First-principles data

[SG4] LuFClI (space group R3m): ε∞ (isotropic average) = 4.189, isotropically averaged refractive index n(λ → ∞) = 2.047, birefringence (ne − no) = -0.188
[PBEsol] IrLiS2 (space group R-3m) (remark: doubtful): ε∞ (isotropic average) = 11.54, isotropically averaged refractive index n(λ → ∞) = 3.398
[PBEsol] Pt2NaS3 (space group R-3m) (remark: doubtful): ε∞ (isotropic average) = 9.777, isotropically averaged refractive index n(λ → ∞) = 3.127
[PBEsol] Al2ScLuO6 (space group R3): ε∞ (isotropic average) = 4.194, isotropically averaged refractive index n(λ → ∞) = 2.048, birefringence (ne − no) = -0.056
[r²SCAN] Ba3SiO5 (space group I4/mcm): ε∞ (isotropic average) = 3.554, isotropically averaged refractive index n(λ → ∞) = 1.885, birefringence (ne − no) = -0.011
[PBEsol] Y3BiO4Se2 (space group Amm2): ε∞ (isotropic average) = 7.404, isotropically averaged refractive index n(λ → ∞) = 2.721
[r²SCAN] B2AsP (space group Cm): ε∞ (isotropic average) = 8.954, isotropically averaged refractive index n(λ → ∞) = 2.992
[r²SCAN] RbKAuBi (space group P21/m) (remark: doubtful): ε∞ (isotropic average) = 7.608, isotropically averaged refractive index n(λ → ∞) = 2.758
[PBEsol] Ga2BaO4 (space group C2): ε∞ (isotropic average) = 3.521, isotropically averaged refractive index n(λ → ∞) = 1.876
[SG4] Cd2Mg2Se3Te (space group Pm) (remark: doubtful): ε∞ (isotropic average) = 6.329, isotropically averaged refractive index n(λ → ∞) = 2.516
[PBEsol] Be2Cd2ZnHgS6 (space group Cm), +0.75% shear strain between [100] and [010] (remark: doubtful): ε∞ (isotropic average) = 6.561, isotropically averaged refractive index n(λ → ∞) = 2.562
[r²SCAN] GaCuSTe (space group I212121), on the lattice of CuAlSTe (remark: doubtful): ε∞ (isotropic average) = 9.725, isotropically averaged refractive index n(λ → ∞) = 3.119
[PBEsol] GaK2Cs2I5 (space group C2): ε∞ (isotropic average) = 3.413, isotropically averaged refractive index n(λ → ∞) = 1.847
[PBEsol] Rb2PdHg2Cl8 (space group C2/m), +0.75% shear strain between [010] and [001]: ε∞ (isotropic average) = 3.485, isotropically averaged refractive index n(λ → ∞) = 1.867
[EV93] Ruddlesden-Popper ZrBa2O4 (space group I4/mmm): ε∞ (isotropic average) = 4.347, isotropically averaged refractive index n(λ → ∞) = 2.085, birefringence (ne − no) = 0.036
[PBEsol] Li4CuNBrCl (space group Imm2), +0.5% biaxial strain in the (010) plane (remark: doubtful): ε∞ (isotropic average) = 4.607, isotropically averaged refractive index n(λ → ∞) = 2.146